DFT results

| Formula | Space group | System | Functional | Remark | Result |
|---|---|---|---|---|---|
| initially bare InP(110), after adsorbing 2.7 I per nm² | - | removal of one surface atom as PI3(g), 1.47 nm² cell | rev-vdW-DF2//r²SCAN+rVV10 | not checked against measurements; a rebuilt layer, which a real surface needn't reach; an upper bound | lowest-energy removal cost among the sites examined, any ligands taken off the surface 4.18 eV |
| the gas-phase dissociative ionization e⁻ + PtCp2 → PtCp + Cp⁺ + 2 e⁻ | - | - | PBE0-D3(BJ)//ωB97X-D3(BJ) | not checked against measurements | thermochemical threshold at 0 K 11.62 eV |
| MoO2Cl2(a) → MoOCl2(a) + O(a) on Si-terminated Mo3Si(110) predosed to a coverage of 14.8 H atoms/nm² | - | supercell area of 1.35 nm² | optB88-vdW//rev-vdW-DF2 | the same calculation in rev-vdW-DF2 missed its lab check on clean surfaces' barriers; the layer rearranges into a higher form than its reference, and a lower one may exist; a lower path, on which other bonds change too, may exist | E_TS − E(gas-phase reactant) -1.30 eV; E_TS(covered) − E_TS(clean), both relative to the gas phase 0.95 eV |
| wurtzite GaN | P63mc | Os_Ga, charge +2, spin 1/2, about Cs symmetry, nucleus: Ga with 4 N at 1.91 to 2.05 Å, 3.21 Å from the atom with the most spin, mean of 2 alike | PBEsol on HSE06 geometries | the isotropic part lacks core polarization | isotropic hyperfine parameter a(⁶⁹Ga) 56.3 MHz; axial hyperfine coupling constant b of ⁶⁹Ga (with A∥ = a + 2b) 6.81 MHz |
| planar-constrained hexagonal h-AlN with 4.17% of the cations replaced by Ga and 4.17% by Y | - | σ = 0, single SQS configuration, Al44Ga2Y2N48 | HSE06 on r²SCAN+rVV10 geometries | this method missed its lab check | computed bandgap (counting any defect levels) 4.26 eV |
| silicon-rich hydrogenated amorphous silicon nitride (SiN:H) with 13% H (modelled as Si52N56H16) | - | reaction Si-H + H2 → Si-H + H2 of one molecule with one Si-H bond, mean over 3 typical bonds | r²SCAN+rVV10 | barely checked against measurements; the glass is a bond-switching model; probably about 0.2 eV too low, to judge by coupled cluster on molecules | transition state energy E_TS (referenced to the free gas and pristine glass) 2.53 eV; energy barrier relative to the most stable pre-reaction complex at the bond 2.41 eV |
| fluorinated monoclinic HfO2(-111) with 18.3 × 10¹⁴ F atoms/cm² | - | one impact of a neutral 35 eV Ar atom, 0° incidence, targeted 0.1 Å from the highest atom, which is F, passing 0.08 Å from F 1.8 Å over the top and 0.69 Å from Hf level with the top, 0 K slab | RPBE on r²SCAN geometries | not checked against measurements; one trajectory, not a mean | E_final − E_initial (relaxed slab + outgoing species at rest vs. untouched slab + free projectile) 7.43 eV |
| reaction Co(acac)3* → Co(CH3C(O)CHC(CH2)O)(acac)2* + H* on Si-terminated CoSi2(111) precovered with 2.0 acac per nm² | - | 1.49 nm² cell, acac: acetylacetonate | harmonic transition-state theory on r²SCAN+rVV10//rev-vdW-DF2 | the same calculation in rev-vdW-DF2 missed its lab check on clean surfaces' barriers; may be too fast, as any rise to the separated fragments isn't counted | lg(k_fwd/s⁻¹) at 200 °C 0.2; lg(k_fwd/s⁻¹) at 300 °C 2.3; lg(k_fwd/s⁻¹) at 400 °C 3.7; common logarithm of the reaction probability per surface collision from the gas phase at 300 °C, layer blocking not included -8.5 |